Calculated properties

compound & symmetry & case & theory & remark & result & experimental value \\
\hline
BiScS$_{3}$ & #161 & - & r2SCAN & - & net magnetization 0.0 μB/atom & - \\
TlGaI4 & P21/c & (110) surface & r²SCAN+rVV10 & - & surface formation energy 0.1 J m-2 & - \\
Ba4Mn3Po(PO4)8 & P-1 & - & r²SCAN+U & the magnetic order is undecided & net magnetization 0.1 μB/atom & - \\
Zn14AuHf13O42 & P1 & compare: mixture & RPBE & - & RPBE equilibrium volume 12.41 Å^3/atom; RPBE formation energy -2.258 eV atom⁻¹; largest atomic magnetic moment calculated with the RPBE functional 0.32 μB & - \\
silver aluminate & #194 & neutral oxygen vacancy (V$_{\mathrm{O}}$) & PBEsol & - & ΔM$_{tot}$ per vacancy 0.00 μB & - \\
MgAsTe$_{2}$Br & #166 & - & rev-vdW-DF2 & - & interlayer sliding barrier 1.15 meV Å⁻²; interlayer sliding barrier (at the harder gap if there are two) 2.65 meV Å⁻² & - \\
Y$_{2}$Rh$_{2}$Si & #15 & (111) slab & r2SCAN & - & surface formation energy 1.5 J m-2 & - \\
CaBe$_{2}$N$_{2}$ & #127 & - & r2SCAN & - & crystallographic density D$_{x}$ 2.66 g/cc; energy relative to the most stable decomposition products 43 meV atom⁻¹; E$_{coh}$ per atom 5.08 eV atom⁻¹ & - \\
Sc2SnO2 & I4/mmm & - & r²SCAN+rVV10 & - & particle elongation (Gibbs–Wulff construction) 1.11; flatness of the equilibrium crystal habit 1; percentage of total facet area from the dominant form in the equilibrium morphology 51 %; mean surface energy of the equilibrium morphology 0.97 J m-2; formation energy E$_{f}$ of 5 nm NPs -2.589 eV atom⁻¹; Wulff crystal sphericity 0.90 & - \\
OsBeSi & #151 & - & r2SCAN & - & bulk modulus B 259 GPa & - \\
PbLa$_{3}$Mo$_{6}$O$_{24}$ & #1 & - & r²SCANh & - & average volume per atom 15 Å^3/atom & - \\
LiMgSn2Ta3WO16 & P1 & - & r2SCAN & - & bulk modulus B 150 GPa & - \\
PdTi4Te8 & C2/m & - & r2SCAN & - & net magnetization 0.0 μB/atom & - \\
hexagonal C40 titanium disilicide & - & (10-11) slab & RPBE & - & RPBE molecular adsorption energy of N$_{2}$ -0.12 eV & - \\
Ag2In2Te3S & C2 & (101) surface & the study of adsorption in HSE06 (starting from r²SCAN+rVV10's structures) & - & E$_{ads}$ of CO (HSE06) -0.16 eV & - \\
W$_{6}$TeBr$_{3}$Cl$_{7}$ & #155 & (01-12) slab & r2SCAN & - & molecular H$_{2}$ adsorption energy (DFT, r2SCAN) -0.47 eV & - \\
PmAl$_{3}$ & #166 & (02-21) slab & r2SCAN & - & vacuum work function 3.8 eV & - \\
SmDyAl$_{2}$O$_{6}$ & #31 & - & r2SCAN & 4f moments left out & net magnetization 0.0 μB/atom & - \\
MnCoPtGe & #216 & - & r2SCAN & - & net magnetization 1.5 μB/atom & - \\
TaReO$_{6}$ & #67 & - & r2SCAN & - & crystallographic density D$_{x}$ 4.59 g/cc; energy relative to the most stable decomposition products 59 meV atom⁻¹; E$_{coh}$ per atom 6.28 eV atom⁻¹ & - \\
Co$_{2}$Pd$_{2}$Pt & #123 & - & r2SCAN & - & formation energy from the elements -0.1 eV atom⁻¹ & - \\
LiHg$_{2}$InS$_{4}$ & #82 & (102) slab & r²SCAN+rVV10 & - & surface formation energy 0.5 J m-2 & - \\
luzonite-type InGa$_{3}$As$_{4}$ & - & - & HSE06 & - & calculated VBM–CBM gap 1.0 eV & In0.25Ga0.75As (alloy, F-43m): band gap 1.18 eV (film, strained on GaAs, optical measurement) \\
Zr$_{4}$Mn$_{3}$Fe$_{2}$Ni$_{2}$Ru & #38 & - & r2SCAN & - & formation energy from the elements -0.2 eV atom⁻¹ & - \\